Simulation summary

Crystal	Space group	Functional	Formation energy per atom [eV atom⁻¹]
MgCa2H4Sb2O10	#2	DFT (PBEsol)	-1.87
Cu2SSe	#156	DFT (LDA)	-0.12